Computed values

With HSE06, we obtain for K$_2$B$_{10}$O$_{14}$(OH)$_4$·H$_2$O in P-1, triclinic a computed energy band gap of 7.74 eV.
Calculations on Ba$_5$Sr$_2$MgZn$_2$ in P4/mbm, tetragonal with r2SCAN yield a computed energy band gap of 0.00 eV.